First-principles data

breaking of the Si-Ge bond in a cluster model of SiGe, SiH(GeH3)F-GeH3, on reaction with OH⁻ in the aqueous phase, 3 additional explicit H₂O, etchant at 1 mol L⁻¹, associative reaction path; r²SCAN-D4/SMD//B3LYP-D4 (remark: this method missed its lab check; rough, as its top isn't a saddle; ωB97M-V's barriers for Ge and SiGe are far above those from measured etch rates); Gibbs energy of activation at 25 °C taken as the largest increase from the reactants or any preceding minimum 36.8 kJ mol⁻¹; log10 of the per-bond transition state theory rate in s⁻¹ at 25 °C in 1 M etchant 6.4
vacuum-separated ZrO2 (010) slab containing 6 cation planes and constructed from the non-centrosymmetric orthorhombic structure (space group Pca2_1), polar axis along c, 1 H2O adsorbed on each surface per 27 Å² cell; LDA on r²SCAN+rVV10 geometries (remark: the same calculation in r2SCAN+rVV10 missed its lab check); surface formation energy (mean of both faces, relative to the crystal and free H2O at 0 K) 0.66 J/m2; adsorption energy per H2O relative to the bare film (negative if favorable) -2.130 eV
bare ruthenium(0001), methoxo(methyl)bis(methylcyclopentadienyl)hafnium adsorbed on a full inhibitor layer of butanal (bound by butanal → C4H7O* + ½ H2; 3.8 per nm²), less one molecule per cell,, lateral cell area 1.57 nm², under 10 Pa of gas; transition-state theory on r²SCAN+rVV10 (remark: not checked against measurements; with estimated vibrations); log₁₀ of the equilibrium fractional surface coverage of the undissociated molecule at 250 °C, reactions excluded -4.3
CH3CHCH2(a) → CH3CHCH(a) + H(a) on the Rh(111) facet; r²SCAN+rVV10//rev-vdW-DF2 (remark: the same calculation in rev-vdW-DF2 missed its lab check; the slab's lower magnetic state isn't used); activation energy from the adsorbed reactant 0.41 eV; transition-state energy referenced to the vapor-phase reactant -1.13 eV
low-density amorphous structure of InGaZnO4 at 5.24 grams per cubic centimetre, O atom (bonded to 1 In, 1 Ga and 2 Zn; 3.29 Å from the defect) at an O vacancy (charge 0; the missing O was bonded to 1 Ga and 2 Zn; nearest metals Ga at 1.4 Å, Zn at 1.6 Å, Zn at 2.4 Å, Zn at 3.2 Å and In at 3.5 Å); HSE06 on r²SCAN geometries (remark: such values missed their lab check; a learned potential made the glass); ¹⁷O quadrupole coupling C_Q (eQV_zz/h) 1.63 MHz
ordered Hf0.5Zr0.5O2 (Cmmm, #65), hafnium-site arsenic (As_Hf); DD-RSH-CAM (remark: this method missed its lab check); q_max (stable charge states) 1 e; lower limit of the stable charge states -1 e
initially bare NiSi(010) surface (Pnma, shortest axis b) at an adsorbed I coverage of 10.6 nm⁻², reaction HI(g) → I(surface) + 1/2 H2(g), 1.13 nm^2 surface supercell; RPBE//r²SCAN+rVV10 (remark: not checked against measurements; a rebuilt layer, which a real surface needn't reach; the starting surface has a lower form); coverage-averaged reaction energy, 0 → this coverage -0.45 eV
Ni5Al3 (Cmmm), with the a axis shorter than b; r2SCAN meta-GGA (remark: not checked against measurements); squared Drude plasma frequency (ħω_p)² along a 20.8 eV²; ħ²ω_p² (Drude, E ∥ b) 11.6 eV²; c-axis Drude plasma energy squared 18.6 eV²
wurtzite ZnO doped with 50% Mg on the cation sites, with the dopants aligned in continuous columns along the c axis, unstrained single-domain Zn24Mg24O48 supercell; GGA-PBEsol (remark: not checked against measurements); e33 1.45 C m⁻²; e31 -0.63 C m⁻²; e15 -0.46 C m⁻²; effective piezoelectric stress coefficient e31,f of a clamped film -1.44 C m⁻²
Co (P63/mmc), cleavage through a sheet of Ti on Co sites in the (0001) plane, 4.78 Ti per nm² or 1 per 4 primitive cells of the plane, neutral cell, cut between atomic planes 1.98 Å apart; GGA-PBEsol (remark: not checked against measurements); relaxed work of separation W_sep (both surfaces combined) 4.96 J/m2
amorphous oxide with a metal composition of In:Ga:Zn = 3:2:1, O atom (bonded to 1 In, 1 Ga and 1 Zn; 3.29 Å from the defect) at an O vacancy holding one H (charge -1; as H on metal; the missing O was bonded to 3 In and 1 Ga; nearest metals Ga at 1.6 Å, In at 1.7 Å, In at 2.3 Å, In at 2.5 Å and Ga at 3.7 Å); LAK on r²SCAN geometries (remark: such values missed their lab check; a learned potential made the glass; it may ionize in a larger cell; metals trap two of the electrons, and in HSE06 such forms are almost never as stable as charge +1); ¹⁷O quadrupole coupling C_Q (eQV_zz/h) 4.54 MHz
hexagonal gallium nitride, scandium–vacancy complex (Sc_Ga–V_Ga), M_tot = 2 μ_B at q = -1, M_tot = 1 μ_B at q = -2; HISS + one-dimensional multiphonon theory with HSE06 coupling (remark: from an extrapolated curve; other routes probably dominate; such values missed their lab check badly, and real capture can be far faster); direct nonradiative multiphonon hole capture cross section at T = 300 K, initial charge state -2 6.6e-21 cm²
gas-phase dissociation SiMe2(NiPr2)⁻ → SiMe(NiPr2)⁻ + CH3; ωB97M-V//ωB97X-D3(BJ) (remark: not checked against measurements); dissociation energy at 0 K 3.22 eV
Ge dangling bond back-bonded to two Ge and one O near the Al2O3/Ge(001) interface, 0.9 Å into the Ge from interface 1, the upper (001) face of Ge against Al2O3, total charge 0, reaction: Ge• + H2 → Ge-H + H; HSE06 + transition-state theory with a kT/h prefactor (remark: one path at one site in one model; the released atom ends up bonded, not free; not checked against measurements); log10 of the zero-point-energy-corrected forward reaction frequency in Hz (s⁻¹) at 125 °C 5.2; log10 of the zero-point-energy-corrected forward reaction frequency in Hz (s⁻¹) at 400 °C 8.6
monoclinic (P21/c) HfO2 with La on 6.25% of the cation sites, Gd on 6.25% of the cation sites and compensating vacancies on 3.12% of the O sites, stress-free, one quasi-random Hf28La2Gd2O62 cell; GGA-PBEsol (remark: not checked against measurements); relative energy with respect to the ferroelectric Pca2_1 phase -22.2 meV per formula unit
the gas-phase oxidative addition IrCp(CO) + Si2H6 → Ir(SiH3)2Cp(CO); PBE0-D3(BJ) on a saddle from the learned potential OrbMol-v2 (remark: not checked against measurements; DFT didn't confirm this saddle; strong spin-orbit coupling is left out); transition-state electronic energy relative to the separated reactants (triplet path) -24.3 kJ/mol
silicon-I, vacancy–fluorine complex (V_Si–F_i), charge -1, spin 1, about C3v symmetry, nucleus: Si with 3 Si at 2.33 to 2.36 Å, with the most spin, mean of 3 alike; PBEsol on HSE06 geometries (remark: the isotropic part lacks core polarization); ²⁹Si a_iso -179 MHz; anisotropic ²⁹Si hyperfine constant b (A∥ = a + 2b) -13.7 MHz
amorphous SiO2 with 4.1 OH per 100 Å² of surface, reaction O-H* + MoF6 → O-MoF5* + HF at a full inhibitor layer of acetylacetone (enol) (bound by Hacac → C5H7O2* + H*; 0.7 per nm²), simulation cell cross-section 1.45 nm²; rev-vdW-DF2//r²SCAN+rVV10 (remark: not checked against measurements; one patch of a glass that a learned potential made; the slab has a lower form); transition-state energy referenced to the reactants at infinite separation 0.12 eV; surface reaction barrier starting from the adsorbed state 0.72 eV; ΔE_rxn (separated reactants → adsorbed products) -0.50 eV; energy of the separated products relative to the separated reactants -0.06 eV
Si(GeH3)F2-H + H2O (aqueous Si-H cleavage, SiGe cluster model), extra explicit H2O: 3, medium: pure water, path: associative, not the lowest found; DLPNO-CCSD(T)/CBS//B3LYP-D4 plus ωB97M-V/SMD solvation (remark: this method missed its lab check; rough, as a constrained structure stands in for a saddle); Gibbs energy of activation at 25 °C taken as the largest increase from the reactants or any preceding minimum 83.5 kJ mol⁻¹
surface dissociation AlH2(N(CH3)2)* → AlH2* + N(CH3)2* on Al3Sc(111) with Al/Sc termination; rev-vdW-DF2 (remark: this method missed its lab check); activation energy from the adsorbed reactant 0.71 eV; transition-state energy referenced to the vapor-phase reactant -1.33 eV
a vacancy of W beside an adatom of H in free-standing monolayer 2H-WSe2; rev-vdW-DF2 (remark: a lower bound, as the guest's own compounds aren't counted; not checked against measurements); defect formation energy in the neutral charge state, W-rich limit, H2 gas as the H reservoir 5.02 eV; defect formation energy in the neutral charge state, Se-rich limit, H2 gas as the H reservoir 3.54 eV
MgZn2-type Cu2Cd; r²SCAN + Boltzmann transport (remark: this method missed its lab check); phonon-limited electron mean free path at 295 K along the a axis, calculated as ρλ divided by the phonon-limited resistivity 14.2 nm; electron mean free path λ along c at 295 K, from the ρλ product and the phonon-limited resistivity 13.2 nm; λe along a (current-weighted, T = 295 K) 16.0 nm; current-weighted electron MFP along c at 295 K 14.2 nm
Al1 Mo3 (Pm-3n, #223), vacancies created by randomly removing Mo atoms, 4% of Mo sites, equivalent to 3.1 per 100 total lattice sites; GGA-PBEsol; r.m.s. atomic displacement √⟨u²⟩ relative to the lattice sites 0.05 Å; largest principal strain against the perfect crystal at equal volume (in any cell, uncertain by up to 2 points) 0.2 %
bare NiAl(110), surface Al atom (bonded to 6 Ni and 2 Al, and to N of the adsorbate; 0.4 Å above the adsorbate-free surface's top heavy atom; one of 2 alike) beside intact adsorbed Ti(NMe2)4, coverage 1.08 per nm²; PBEsol ΔSCF on r²SCAN+rVV10 geometries (remark: its lab check passed, but had no case like this; its calibration, in a metal, may not carry over); BE(Al 2p3/2) relative to the Fermi edge with single-line experimental calibration 72.64 eV